First-principles data

| crystal | symmetry | case | functional | remark | result |
|---|---|---|---|---|---|
| LiPt2Zn | Fm-3m | - | r2SCAN | - | density 14.39 g/cm³; cohesive energy 4.24 eV/atom; states at Fermi level 0.28 per eV per atom |
| InPd5Ge | P4/mmm, no. 123 | - | PBEsol | - | resistivity at 300 K of a square wire 8 nm wide 20.0 μΩ cm |
| PdBa | Fm-3m, no. 225 | - | r2SCAN | - | density 6.07 g/cm³; energy above competing phases 125 meV/atom; cohesive energy 3.53 eV/atom; states at Fermi level 0.02 per eV per atom |
| GaZnLi | Pnma, no. 62 | - | r2SCAN | - | net magnetic moment 0.0 μB per atom |
| NaAlSi2C3 | P63/mmc | - | r2SCAN+rVV10 with independent particles and HSE06's gap, where absorption reaches 1 per μm | by direct transitions alone, 0.73 eV above the indirect gap | photon energy at which absorption reaches 1 per μm 3.68 eV |
| TlY2Th2O6 | I4/mmm | - | r2SCAN | - | density 8.28 g/cm³; energy above competing phases 29 meV/atom; cohesive energy 7.07 eV/atom |
| MoPSe2 | P-3m1, no. 164 | - | HSE06 | - | calculated band gap 1.2 eV |
| InGa3Se4 | R3m | gap: HSE06, wavelength: 589, thickness: 500 | r2SCAN+rVV10 with independent particles and HSE06's gap, at long wavelengths | - | long-wave refractive index by independent particles 2.71; long-wave birefringence by independent particles 0.006 |